DFT results

When tetragonal YbFe₂Ge₂ (I4/mmm) is calculated with DFT (r2SCAN), the density ρ is 8.52 g/cm3, the decomposition energy ΔEd (compound minus competing phases) is 4 meV atom⁻¹ and the density of states at the Fermi energy is 0.95 per eV per atom.

We ran DFT (r2SCAN) on the (101) face of tetragonal Cu₃Ga₄Se₈ (P4̄) and found that its adsorption energy of intact H₂O (r²SCAN) is -1.08 eV.